Computed values

compound & space group & method & result \\
\hline
TaCrB4 & P6/mmm & Meep, on r2SCAN & ER of the wire-grid polarizer (WGP) at 365 nm 28.0 dB; TM transmittance of the wire-grid polarizer at 365 nm 65 % \\
SnAl2Te & I-42d & r2SCAN with spin-orbit coupling & E_inv (r2SCAN, negative for inverted bands) 1.28 eV \\
Zr4Sc5N10 & C2/m & r2SCAN & volume 12.2 A^3/atom \\
B2 FeRh & Pm-3m & r2SCAN & ΔEf -0.23 eV per atom \\
Sb2Br9 & P-3m1 & r2SCAN+rVV10 & plasma energy along the a direction 1.85 eV; unscreened plasma frequency along b 1.85 eV; c-axis plasma frequency 0.75 eV; largest principal plasma frequency 1.85 eV \\
Mo2Gd2O7 & I41/a & r2SCAN+U, with HSE06's ε∞ & highest optical phonon frequency for q → 0 including the nonanalytic term 725 1/cm; highest principal index of refraction 2.45 \\
K2AuP & Cmcm & r2SCAN & lattice contribution to the thermal conductivity along a at 300 K (Boltzmann transport, r2SCAN functional) 1.32 W/mK; phonon thermal conductivity along b at 300 K from r²SCAN Boltzmann transport calculations 1.08 W/mK; lattice thermal conductivity κL in the c direction at 300 K from the phonon BTE with the r2SCAN functional 1.03 W/mK; phonon mean free path at which the normalized cumulative κL reaches 0.5 (BTE with r2SCAN, T = 300 K) 8.3 nm; mean κ_lat at 300 K with no phonon–isotope scattering (r2SCAN phonon BTE) 1.14 W/mK; fractional four-phonon contribution to the inverse lifetime of heat-carrying phonons at 300 K from Boltzmann transport theory at the r2SCAN level 15.1 % \\
CoNi & R-3m & r2SCAN & r²SCAN fraction of the positive part of CTE(300 K) compensated by modes with γi < 0 0.00 %; r2SCAN full-QHA average linear CTE at 300 K 13.0 10⁻⁶/K; thermal stress σth per kelvin on Si (α from r2SCAN) 3.59 MPa/K \\
orthorhombic CrHoO3 & - & r2SCAN & phonon mean free path at which the normalized cumulative κL reaches 0.5 (BTE with r2SCAN, T = 300 K) 93.4 nm; fractional four-phonon contribution to the inverse lifetime of heat-carrying phonons at 300 K from Boltzmann transport theory at the r2SCAN level 8.2 % \\
Ti2ThO6 & C2/m & HSE06 & calculated smallest direct band-gap energy Eg,dir 4.94 eV \\
Pt12MnHf3 & P4/mmm & r2SCAN, with independent particles & extinction coefficient k of the film at 365 nm 3.43; n_film(365 nm) 2.88 \\
SnAsSe & Pnna & a photodiode's simulation (drift-diffusion, with HSE06's gap and AMSET on r2SCAN's bands) & bandwidth (BW) as a photodiode 3.83 GHz; bandwidth-efficiency product 3.83 GHz; saturation photocurrent density 202.1 A/cm²; quantum efficiency η at λ = 355 nm 100 % \\